First-principles data

[DFT-PBE] tetragonal Mn3 Se2 in P4mm (remark: doubtful): formation energy from the elements = -0.20 eV atom⁻¹
[DFT (LDA)] fcc La: B0 = 29 GPa [expt.: bulk modulus = 24.8 GPa (fcc)]
[DFT-PBEsol] monoclinic ordered Cs0.5Na1.5S in C2/m, cell parameters taken from CsAg3S2: lowest zone-center optical phonon frequency (negative if imaginary) = 43.40 1/cm
[rigid-ion Morse (force field)] tetragonal ZrO2, +3% (110) biaxial strain, out-of-plane dimension fixed (remark: doubtful): ΔE vs. the undeformed cell = 44.92 meV/atom, mean in-plane stress σ∥ (positive = tensile) = 20.27 GPa
[HSE06@PBE] orthorhombic Ga2 S4 Zn1 in Aem2: calculated Eg = 2.90 eV
[DFT-PBEsol] Ta4O5S5 in P-1: theoretical density = 4.915 g/cm^3, average distance from each atom to its closest neighbor = 2.058 Å, a-axis lattice constant = 5.617 Å, b = 6.077 Å, lattice constant c = 10.01 Å, average distance from the Ta site to its first coordination shell = 1.943 Å
[rev-vdW-DF2] orthorhombic C1 W3 in Pnma: electronic density of states near the Fermi level (within about 0.4 eV) = 0.451 states/eV per atom
[MACE-MPA-0 (machine-learned potential)] BaPbZrNbO6 in Pmmm (remark: without LO-TO splitting): highest Γ-point phonon frequency = 604 1/cm
[DFT-PBE] LiFeO2 in P63mc, +1.5% biaxial strain in the (0001) plane, other dimensions held (remark: not the ground state): spin polarisation in the vicinity of the Fermi level = 7.51 %, largest local spin magnetic moment μ_spin = 3.916 μ_B, ΔE vs. the undeformed cell = 3.000 meV/atom, mean in-plane stress σ∥ (positive = tensile) = 4.126 GPa [expt.: unstrained LiFeO2 (tetragonal, I41/amd): ordered moment = 4.5 μB (for Fe, 77 K)]
[SevenNet-l3i5 (machine-learned potential)] rhombohedral Cr1 N2 Nb1 in R-3m: volume = 9.7 Å³/atom
[DFT-PBEsol] cubic ordered W0.5Mo0.5O3 in Fm-3m: a-axis lattice constant = 7.595 Å, theoretical density = 5.697 g/cm^3, average distance from each atom to its closest neighbor = 1.894 Å
[rSCAN] tetragonal Nb1 O6 Sr2 Zr1 in P4/mmm (remark: doubtful: it includes the strain energy of another functional's geometry): formation energy from the elements = -3.30 eV atom⁻¹